Compound & Symmetry & System & Functional & Remark & Result \\
\hline
Si2H6 adsorbed on Si-terminated C54-TiSi2(111) precovered with 3.9 (Cp) per nm² & - & 1.82 nm² cell & rev-vdW-DF2 & the layer has a lower arrangement that the search missed; a rough estimate, and no saddle & E$_{pen}$ through the adlayer (relative to the gas phase) 0.69 eV \\
C dangling bond (backed by three C, a C on a Si site of the top layer) with added NH2 near the interface of SiO2 on the polar faces of 4H-SiC (model 4) & - & 1.1 Å deep in 4H-SiC, interface 1, Si-face (0001) 4H-SiC/SiO$_{2}$ & HISS & one site in one model; the site was built around H, so may be tight; a lower structure may be missing; its depth differs with its charge; not checked against measurements & passivation reaction energy (negative if exothermic) exchanging atoms with N2 molecules and H2 molecules (Fermi level at mid-gap of 4H-SiC) -1.91 eV; reaction energy for defect + NH$_{3}$ → passivated defect + 1/2 H$_{2}$ (negative if exothermic), Fermi level at midgap of 4H-SiC -0.68 eV \\
HfZrO4 & Pc & Al on Zr's site next to La on Zr's site, polar orthorhombic phase, Hf and Zr in alternate (001) planes, charge -1, spin 1/2, about C1 symmetry, nucleus: La with 8 O at 2.31 to 2.90 Å, part of the defect, 4.48 Å from the atom with the most spin & DD-PBE0 on HSE06 geometries & this charge is never the stable one; the isotropic part lacks core polarization & isotropic hyperfine constant a$_{iso}$ of ¹³⁹La 71.1 MHz; ¹³⁹La dipolar hyperfine term A$_{dip}$ (A∥ = A$_{iso}$ + 2A_dip) 24.0 MHz \\
a bilayer of ZrSSe (Se-Zr-S from the bottom) on ZrS2 in AbC CbA stacking & - & sites lettered from the bottom, anions in capitals, strained to a common lattice & LDA & not checked against measurements & total energy minus that of the AbC AcB-stacked structure 56.09 meV per unit cell; vertical separation between the closest atomic planes of neighboring layers 3.384 Å; dipole potential step (upper vacuum relative to lower vacuum) 144.0 mV \\
zinc-blende GaAs & F$\bar{4}$3m, cubic & Ta substituting for Ga (TaGa), N$_{defect}$ = 1e20 cm^-3, charge state +2, free-carrier scattering omitted & r²SCAN + T-matrix and Boltzmann transport & this method missed its lab check on dopants that give free carriers & mode-averaged phonon scattering rate at 0.5 THz due solely to defect-induced mass disorder 0.030 ns⁻¹; mode-averaged phonon scattering rate at 1 THz due solely to defect-induced mass disorder 0.80 ns⁻¹; mode-averaged phonon scattering rate at 1.5 THz due solely to defect-induced mass disorder 15 ns⁻¹; mode-averaged phonon scattering rate at 2 THz due solely to defect-induced mass disorder 60 ns⁻¹; mode-averaged phonon scattering rate at 3 THz due solely to defect-induced mass disorder 22 ns⁻¹; mode-averaged phonon scattering rate at 4 THz due solely to defect-induced mass disorder 7.7 ns⁻¹ \\
amorphous gallium zinc oxide with an atomic Ga:Zn ratio of 1:1 & - & O atom (bonded to 3 Ga; 2.50 Å from the defect) at interstitial H (charge -1; as H on metal; nearest metals Zn at 1.6 Å, Ga at 2.1 Å, Ga at 2.4 Å, Zn at 3.0 Å and Zn at 3.1 Å) & r²SCAN & not checked against measurements; a learned potential made the glass; usually not the lowest form at this charge; without the cell's charged background, about 0.2 eV higher per unit of positive charge; with the core hole its sign may differ & initial-state O 1s binding energy relative to the average for oxygen in the defect-free film 0.28 eV; initial-state ΔBE(O 1s) vs. the same atom without the defect -0.22 eV \\
aqueous cleavage of the Si-Si bond of SiF3-SiH2CH3 (a cluster model of carbon-doped silicon) by water & - & 3 further explicit waters, in pure water, a second alternative to the lowest path found, associative path & DLPNO-CCSD(T)/CBS//B3LYP-D4 plus ωB97M-V/SMD solvation & this method missed its lab check; a structure keeps a stray imaginary mode & ΔG‡(25 °C, largest rise from reactants or any earlier minimum) 155.5 kJ/mol \\
cubic ordered Mg$_{0.25}$Zn$_{0.75}$Se & P$\bar{4}$3m, cubic & Sc substituting for Mg (ScMg), ordered alloy & HSE06 + a hydrogenic model with r²SCAN's band mass & less sure for a partly filled d or f shell; the host's gap may be too narrow; this method missed its lab check & (+/0) thermodynamic transition level above the valence band edge 2.61 eV; (+/0) thermodynamic transition level below the conduction band edge 0.03 eV \\
4H-SiC & - & Cl substituting for C next to P substituting for C (ClC–PC), ground-state configuration in each charge state & DD-r²SCAN & not checked against measurements & lowest principal value of the defect elastic dipole, q = -1, Fermi energy at the valence-band maximum (expansion positive) 35.8 eV; intermediate principal value of the elastic dipole tensor (positive = expansive) for charge state -1, Fermi level at the VBM 37.9 eV; largest principal elastic dipole component, q = -1, Fermi level referenced to and set at the VBM (positive sign for lattice dilation) 45.3 eV \\
reaction HI* → H* + I* on Ru(0001) precovered with 2.9 tmm per nm² & - & 1.02 nm² cell, tmm: trimethylenemethane & rev-vdW-DF2 & not checked against measurements & reaction energy with each species adsorbed separately -2.23 eV \\
(0001) face of β-Si$_{3}$N$_{4}$ bearing 6.0 NH$_{2}$ and 6.0 NH per 100 Å² & - & reaction N-H* + Cu(hfac)(vtms) → N-Cu(vtms)* + Hhfac (first ligand exchange; vtms = vinyltrimethylsilane), 1.50 nm² surface cell & r²SCAN+rVV10 & not checked against measurements & energy change on reactant adsorption (adsorbed minus separated) -1.36 eV; E$_{rxn}$ (non-interacting reactants to non-interacting products) 1.31 eV; final-state energy with the by-product desorbed, referenced to the isolated reactants (best site found) 1.01 eV; ΔE$_{rxn}$ from separated reactants to products still adsorbed on the surface 0.64 eV; E$_{des}$ of the gas-phase product 0.67 eV \\
CoSi$_{2}$(111) without adsorbates, its outer trilayer consisting of one Co plane between two Si planes & - & Co atom (bonded to 4 C and Co, and to Si of the surface) of intact adsorbed Co2(CO)8, adsorbed at a surface density of 0.91 × 10¹⁴ per cm² & r²SCAN ΔSCF on r²SCAN+rVV10 geometries & not checked against measurements; at best metastable, as a reacted form is lower; less sure for a transition metal in a compound & Co 2p3/2 CLS (reference: Co bonded to 5 C and Co in Co$_{2}$(CO)$_{8}$ gas, adsorbate-free surface WF added) -1.60 eV; initial-state component of the Co 2p3/2 binding-energy shift with respect to Co bonded to 5 C and another Co in the free Co$_{2}$(CO)$_{8}$ molecule (vacuum-referenced by adding the adsorbate-free surface's work function) 0.58 eV; screening contribution to the Co 2p3/2 binding energy shift with respect to Co bound to 5 C and Co in gaseous Co$_{2}$(CO)$_{8}$ (adsorbate-free surface work function added) -2.18 eV \\
hexagonal TaN & P$\bar{6}$2m, hexagonal & diffusion of interstitial C, C on the N site with that atom kicked out in the ground state, along the fastest diffusion direction, [001], CH$_{4}$ and H$_{2}$ at 1 bar each, assuming a dilute solution and no compound formation & RPBE + harmonic transition-state theory on rescaled r²SCAN geometries and vibrations & not checked against measurements; the lowest interstitial has a host atom off its site, which may take a high barrier to reach; in the undisturbed crystal it would dissolve less, bind to vacancies much more strongly and perhaps move faster; one saddle of the network is mostly a move of host atoms, with an assumed prefactor; a lower path may have been missed; reaching this path from the most stable site may cost more & log10 permeability in atoms/(m·s) at 100 °C -71.5; log10 permeability in atoms/(m·s) at 400 °C -27.5; log10 permeability in atoms/(m·s) at 800 °C -6.9 \\
Sb monomer at an A step (square microfacet) on Ni(111) & - & - & RPBE & not checked against measurements & ΔE$_{ads}$ at the bottom of the step, from the free atom (negative for exothermic adsorption) -4.228 eV \\
bare Ta(110) slab & - & surface Ta atom (bonded to 10 Ta, and to N of the adsorbate; 0.1 Å above the adsorbate-free surface's top heavy atom; one of 2 alike) beside the adsorbed product of the step N2H4 → NHNH2* + H* (N2H4 dissociates at a bond to H), adsorbed at a surface density of 0.81 × 10¹⁴ per cm² & r²SCAN+rVV10 & the product may have lower forms & shortest Ta–Ta bond 2.81 Å; d$_{max}$(Ta–Ta) 3.32 Å; r(Ta_surf–N_ads) 2.20 Å \\
hexagonal Ti$_{5}$Si$_{3}$ & P6$_{3}$/mcm, hexagonal & H bound to the Ti vacancy, H in V_Ti at the preferred Ti site, CN = 5 Ti, vacancy cost included, H from H$_{2}$(g), removed Ti to its pure element & r²SCAN & not checked against measurements; a site further from the vacancy may bind it more & solution energy without ZPE correction 2.70 eV; ZPE-corrected solution energy 2.70 eV \\
amorphous SiO2 on amorphous InGaZnO4 & - & added C atom (bonded to 2 O at 1.25 to 1.27 Å and 1 In at 2.23 Å; 4.1 Å into the amorphous InGaZnO4 from the interface) at C on O's site with added H (charge +5; 5.2 Å into the amorphous InGaZnO4 from the interface) in a stack & HSE06 & one small model of the interface; includes a wider rearrangement of the stack; an unsure alignment; atoms move off their sites & net charge on C from ground-state IAO population analysis 0.36 e \\
rhombohedral InGaZnO$_{4}$ (R3m) with As substituting for 11.1% of the Zn (1.4×10²¹ dopants per cm³) & - & layer-segregated Ga–Zn crystal, periodic neutral dopants, host r2SCAN lattice, Wyckoff site symmetry 1, SOC off & LAK on r²SCAN geometries & not checked against measurements; another form is close in energy, and other methods may prefer it & band velocity at E$_{F}$ normalised to the undoped value after correction for band folding by the dopant array 0.94; unfolded spectral weight at the Fermi wave vector k$_{F}$ 87 %; As character of the band at the Fermi surface 1.7 %; contribution of the replaced host atom to the band at the Fermi surface before doping 0.9 % \\
amorphous Ga-Zn oxide (Ga:Zn = 1:2) & - & O vacancy holding two H (charge +2) & r²SCAN & not checked against measurements; a learned potential made the glass; with the core hole its sign may differ; some sites include a lasting rearrangement of the glass & 1σ scatter of initial-state O 1s core-level binding-energy shifts over 7 sites, each averaged over the O (excluding hydroxyl O) within 4 Å of the defect, with respect to the same atoms in the defect-free structure 0.09 eV \\
amorphous indium gallium oxide with an atomic In:Ga ratio of 1:2 & - & In atom (bonded to 5 O; to 6 O without the defect; 3.50 Å from the defect) at an O vacancy (charge +2; the missing O was bonded to 1 In and 2 Ga; nearest metals Ga at 2.1 Å, Ga at 2.4 Å, Ga at 2.8 Å, In at 3.2 Å and Ga at 3.4 Å) & LAK on r²SCAN geometries & such values missed their lab check, which had only other elements; a learned potential made the glass; includes a lasting rearrangement of the glass & ¹¹⁵In quadrupolar coupling constant C_Q 135 MHz \\
reaction Zr(N(CH3)2)* + H* → Zr* + HN(CH3)2* on Al-terminated D023-ZrAl3(110) & - & - & optB88-vdW//rev-vdW-DF2 & the same calculation in rev-vdW-DF2 missed its lab check & E$_{a}$ relative to separately adsorbed reactants 2.17 eV \\
adsorbate-free Nb(110) surface & - & ordered monolayer of the amine C8H19N (R-NH2 → RNH2*, R = octyl) & BEEF-vdW on rev-vdW-DF2 geometries & not checked against measurements; a small difference, which magnifies errors & ΔE$_{rxn}$ per additional molecule for a coverage change from 3.72 to 4.34 nm⁻² (exothermic if negative) -1.7 eV; ΔE$_{rxn}$ per additional molecule for a coverage change from 4.34 to 5.21 nm⁻² (exothermic if negative) 0.1 eV \\
IrH(PF$_{3}$)$_{4}$* → Ir(PF$_{3}$)$_{4}$* + H* on Ir(111) precovered with 5.0 O/nm² & - & 1.61 nm² surface supercell & harmonic transition-state theory on RPBE//rev-vdW-DF2 & any barrier to entering the layer is left out; the saddle is mainly another motion than the bond's breaking & base-10 logarithm of the reaction probability per incident gas molecule at 300 °C, if not blocked by the layer -30.0 \\
beta-Ga$_{2}$O$_{3}$ & - & H at an interstitial site next to an O self-interstitial (H$_{i}$–O$_{i}$), total magnetic moment 0 μB for q = +1 and 1 μB for q = 0 & DD-r²SCAN & a lower electronic state was found; one charge is never the lowest (negative U); such values missed their lab check & E$_{opt}$ (vertical), electron photoionization to the conduction band from charge 0 5.36 eV \\
Si$_{2}$H$_{6}$* dissociation into SiH$_{3}$SiH$_{2}$* and H* on Si-terminated TaSi$_{2}$(10$\bar{1}$2) with 7.9 preadsorbed Br atoms per nm² & - & 1.53 nm² surface supercell & optB88-vdW//rev-vdW-DF2 & not checked against measurements; the surface itself rearranges; it may split as it lands; an adsorbed state may be short-lived; the layer has a lower arrangement that the search missed; may include a further rebuilding of the surface & reaction energy with each species adsorbed separately 0.67 eV \\
hexagonal Pd$_{2}$Si & P$\bar{6}$2m, hexagonal & free-standing (10$\bar{1}$0) slab, 1.68 nm thick,, slab of 21 atomic layers cleaved to leave Pd 0.34 Å above the underlying Si plane on each face & r²SCAN & this method missed its lab check on elements' work functions & work function 4.65 eV \\
amorphous In-Ga-Zn oxide (In:Ga:Zn = 3:2:1) & - & Zn atom (bonded to 5 O and 1 H; to 5 O without the defect; 1.82 Å from the defect) at interstitial H (charge -1; as H on metal; nearest metals Zn at 1.7 Å, Zn at 1.8 Å, Ga at 3.1 Å, Zn at 3.1 Å and Ga at 3.2 Å) & r²SCAN & not checked against measurements; a learned potential made the glass; usually not the lowest form at this charge; without the cell's charged background, about 0.2 eV higher per unit of positive charge; with the core hole its sign may differ & initial-state Zn 1s binding energy relative to the average for zinc in the defect-free film -0.25 eV; initial-state ΔBE(Zn 1s) vs. the same atom without the defect -0.16 eV \\
hydroxylated ($\bar{1}$11) surface of monoclinic ZrO$_{2}$ with 4.5 bridging OH groups per nm² & - & surface O atom (bonded to H and Zr, and to Hf of the adsorbate; donating an H bond to O; 0.9 Å above the adsorbate-free surface's top heavy atom) beside reacted Hf(NEt2)4 (turned into C16H41HfN4 (with H from the slab, on O)), adsorbed at a surface density of 0.56 × 10¹⁴ per cm² & PBEsol ΔSCF on r²SCAN+rVV10 geometries & its lab check passed, but had no case like this; other products may be lower & binding energy E$_{b}$ of the oxygen 1s level with respect to the vacuum level of the surface without adsorbates (calibrated to one measured line) 535.61 eV; O 1s chemical shift referenced to the substrate's own O 1s line 0.79 eV \\
orthorhombic TiSi & Pnma, orthorhombic & Zr substituting for Ti (ZrTi), chemical potentials bounded by the elemental phases or spontaneous vacancy formation, competing compounds not considered & optB86b-vdW on r²SCAN geometries & not checked against measurements & defect formation energy of dissolved Zr, Ti-rich chemical potentials, bulk Zr reference -0.05 eV; defect formation energy of dissolved Zr, Si-rich chemical potentials, bulk Zr reference -1.59 eV \\
fluorinated bixbyite Y$_{2}$O$_{3}$(111) with a bridging fluorine density of 3.1 × 10¹⁴ cm⁻² & - & surface O atom (bonded to H and 3 Y; 0.5 Å below the adsorbate-free surface's top heavy atom) beside reacted EtSH (split into C2H5S (on Y) and H (on O)), adsorbed at a surface density of 0.52 × 10¹⁴ per cm² & HSE06 ΔSCF on r²SCAN+rVV10 geometries & its lab check passed, but had no case like this; other products may be lower & binding energy E$_{b}$ of the oxygen 1s level with respect to the vacuum level of the surface without adsorbates (calibrated to one measured line) 536.75 eV; O 1s chemical shift referenced to the substrate's own O 1s line 2.84 eV \\
(Si, Ti):HfO$_{2}$, antipolar orthorhombic Pbca, Si/(all cations) = 3.12%, Ti/(all cations) = 3.12% & - & fully relaxed, single Hf$_{30}$SiTiO$_{64}$ SQS & r²SCAN & not checked against measurements & short lattice constant of the pseudocubic cell 4.987 Å; median of the three pseudocubic lattice parameters 5.054 Å; max(a$_{pc}$, b$_{pc}$, c$_{pc}$) 5.203 Å \\
gaseous Ta(NEt)Cl3 & - & name: trichloro(ethylimido)tantalum & binary-encounter-Bethe (BEB) theory on G0W0 levels//ωB97X-D3(BJ) & not checked against measurements & peak total electron-impact ionisation cross-section 22.4 Å²; peak position of the electron-impact ionization cross section 71 eV \\